## RaMgSbH (P3m1)
SCAN+rVV10 results
hole eff. mass (directional harmonic avg.): 0.467 mₑ